Calculated properties

ωB97X-D3(BJ) predicts that gaseous Ir(hfac)(C2H4)2⁺ (doublet, cation of: bis(ethylene)(hexafluoroacetylacetonato)iridium) has a ZPE of 4.893 eV.
scalar-relativistic r2SCAN predicts that an isolated neutral Mg–Os atom pair (most stable electronic state found) has an energy separation of the two lowest-lying electronic configurations found at an internuclear distance of 2.4 Å of 0.27 eV.
HSE06 hybrid DFT gives an N vacancy near the interface of Si3N4 on the polar faces of GaN (1.5 Å into the amorphous Si3N4 from interface 1, the Ga face, (0001), of GaN against Si3N4, at a site bonded to 1 Ga + 2 Si) (remark: one site in one model; a metastable level; the defect moves or rebonds away from this site; this method missed its lab check) a position of the vertical +1 → 0 level above the top of the valence band of GaN of 3.69 eV, a lattice relaxation energy following the vertical +1 → 0 transition of 1.11 eV, a position of the vertical 0 → +1 level above the top of the valence band of GaN of 1.52 eV, a lattice relaxation energy following the vertical 0 → +1 transition of 1.05 eV and a mass-weighted distortion ΔQ (+1/0) of 4.3 amu^½ Å.
r2SCAN-D4//PBE0-D3(BJ) gives the gas-phase reaction InHCl2 → InCl2 + H (remark: not checked against measurements) a bond dissociation enthalpy, ΔH_298 of 271.3 kJ/mol.
r2SCAN+rVV10 gives a (110)-oriented rock-salt SrO/BaO superlattice (3 and 1 cation planes in turn, stress-free, space group Pmmm) (remark: not checked against measurements) an effective coordination number (ECN) of barium of 6, a max. Ba displacement from ideal site of 0.00 Å and a max. O displacement from ideal site of 0.11 Å.
rev-vdW-DF2//r2SCAN+rVV10 gives the reaction Zn* + F* + HCl(g) → ZnCl* + HF(g) at the added Zn atom (originally bonded to 5 F) on (110) surface of ZnF2 with one extra ZnF2 unit (1.65 nm^2 surface supercell) (remark: not checked against measurements) a reaction energy of the ligand's uptake of -0.43 eV.
PBEsol ΔSCF on r2SCAN+rVV10 geometries predicts that a surface O atom (bonded to Si; accepting an H bond from N, accepting 2 H bonds from O; 0.1 Å below the adsorbate-free surface's top heavy atom) beside reacted HNEtMe (turned into C3H10N (with H from the slab, with no bond to the surface)) on silanol-terminated SiO2 (α-cristobalite, (101) face) with 4.9 single ≡Si–OH sites per nm² (coverage 0.61 × 10¹⁴ cm⁻²) (remark: its lab check passed, but had no case like this; other products may be lower) has an O 1s BE (vs. E_vac of the adsorbate-free surface, one-point calibration to experiment) of 535.93 eV and a ΔBE(O 1s) vs. the substrate peak of -2.01 eV.
r2SCAN+rVV10 predicts that the removal of one surface atom as GaCl3(g) on initially clean amorphous InGaZnO4 after adsorption of 6.0 HCl/nm² (1.16 nm^2 surface supercell) (remark: not checked against measurements; a rebuilt layer, which a real surface needn't reach; an upper bound; one patch of a glass that a learned potential made) has an energy required for removal at the least strongly held site found, any ligands being taken from the surface of 3.61 eV.
PBE0-D3(BJ)//ωB97X-D3(BJ) predicts that the gas-phase dissociative electron attachment e⁻ + InHMeCl → InHMe⁻ + Cl (remark: not checked against measurements) has a thermochemical threshold at 0 K of 3.02 eV.
B3LYP-D4/C-PCM gives the second intermediate in the aqueous cleavage of the Si-O bond of Si(OH)2F-OH by H3PO4 (3 further explicit waters, etchant at 1 mol/L, associative path; at this point: adduct) a d(Si–O) for the bond to the leaving group of 1.913 Å.
transition-state theory on PBEsol with r2SCAN+rVV10's prefactor gives a single Mo adatom at a close-packed step of Cu(100) (remark: the same calculation in r2SCAN+rVV10 missed its lab check on barriers; the adatom is metastable, as it's lower once it enters or rearranges the surface) a single-path rate of terrace migration by hopping at 25 °C of 250 s⁻¹, a single-path rate of terrace migration by hopping at 100 °C of 26000 s⁻¹, a single-path rate of terrace migration by hopping at 250 °C of 5.1e+06 s⁻¹ and a single-path rate of terrace migration by hopping at 400 °C of 9.6e+07 s⁻¹.
RPBE//rev-vdW-DF2 predicts that SiH4 adsorbed on Rh(111) precovered with 9.9 Si per nm² (1.01 nm² cell) (remark: the same calculation in rev-vdW-DF2 missed its lab check on clean surfaces) has a binding energy to the surface (negative if bound) of 0.13 eV.